Simulation summary

We ran HSE06 on r2SCAN geometries on an interstitial La atom in a-SiOₓ (x = 1.75) (net charge 0, mean of per-cell minimum-energy sites) (remark: not checked against measurements; the glass is a bond-switching model) and found that its solution energy (against a free La atom) is -3.26 eV.
We ran optB88-vdW//rev-vdW-DF2 on the reaction Co(acac)2(g) + 6 O2(g) → Co(s) + 6 CO2(g) + 4 CO(g) + 7 H2(g) (acac: acetylacetonate) (remark: this method missed its lab check, putting depositions too far uphill) and found that its electronic reaction energy is -17.82 eV, its reaction free energy with each gas at 1 bar (200 °C) is -25.57 eV, its reaction free energy with each gas at 1 bar (300 °C) is -26.87 eV and its reaction free energy with each gas at 1 bar (400 °C) is -28.20 eV.
When oxygen vacancy near the a-La2O3/a-SiO2 interface (site in the amorphous SiO2 film, 3.3 Å off interface 2, CN = 2 (Si)) is calculated with hybrid DFT (HSE06) (remark: one site in one model; a metastable level; a nearby site is lower; a lower state of another sort isn't counted; this method missed its lab check; includes rebonding), the vertical level above valence band of amorphous La2O3 (charge +2 to +1) is 3.93 eV, the relaxation energy after the vertical transition (charge +2 to +1) is 2.30 eV and the mass-weighted displacement ΔQ between the charge states (+2/+1) is 3.7 amu^½ Å.
When one triplet O2 molecule in Nb2O5 in non-crystalline form (at one cell's bottleneck, in a ring of 6 Nb and 6 O atoms, centred 2.33 Å from the nearest atom of the undisturbed glass, closest contact O to O 2.57 Å) is calculated with PBE0-D3(BJ) on r2SCAN+rVV10 geometries (remark: not checked against measurements; a learned potential made the glass; bonds of the glass change; the search can miss sites where the gas takes an electron or reacts), the barrier to permeation (highest point of the easiest path through the glass, relative to the free gas) is 0.61 eV and the barrier to diffusion (highest point of the easiest path through the glass, relative to the lowest site) is 0.86 eV.